DFT results

orthorhombic Ga2 Ni5 Zn3 in Cmmm was studied in DFT (r2SCAN), where its E_form equals -0.31 eV/atom.

Within the study of doping limits (r2SCAN+rVV10, against HSE06's band edges), half-Heusler TiNiGe in F-43m is found to have an EF − EV at the p-type doping limit of -0.24 eV and an n-type Fermi-level pinning position below the conduction band edge of -0.82 eV.

Within r2SCAN, against HSE06's band edges, interstitial H in AgCuBeSiTe4 in I-4 is found to have a donor ionisation energy (EC − ED) of 1.13 eV, an acceptor ionization energy of 0.63 eV, a deepest defect level measured from the nearest band edge of 0.63 eV and a defect formation energy of interstitial hydrogen in the +1 charge state for EF at the top of the valence band of 1.23 eV.

Within r2SCAN+rVV10, RbKCuVSe4 in C2/c is found to have a net spin moment of 0.00 μB per atom.